| crystal | case | method | remark | result |
|---|---|---|---|---|
| unsupported 8-cation-layer HfO2 (100) slab cleaved from the tetragonal P42/nmc phase | indexed on a 3.6 × 3.6 × 5.2 Å cell, with 1 × (O replaced by 2 F) on each face per 37 Å² cell | r2SCAN on r2SCAN+rVV10 geometries | not checked against measurements; it may have no barrier to the lower form; rough, as the bare film leaves this phase; only metastable | ΔE per O → 2 F exchange vs. the bare slab (HF in, H2O out, negative if favorable) -2.241 eV |
| non-crystalline InGaZnO4 formed by cooling at 3 kelvin per picosecond | O atom (bonded to 3 In; 3.71 Å from the defect) at interstitial H (charge -1; as a hydroxyl; nearest metals In at 2.5 Å, In at 2.5 Å, In at 2.7 Å, Zn at 2.8 Å and Zn at 2.8 Å) | r²SCAN | such values missed their lab check; a learned potential made the glass; it may ionize in a larger cell; metals trap two of the electrons, and in HSE06 such forms are almost never as stable as charge +1; includes a lasting rearrangement of the glass | nuclear quadrupole coupling constant C_Q of ¹⁷O 3.42 MHz; asymmetry parameter of the nuclear quadrupole interaction 0.27 |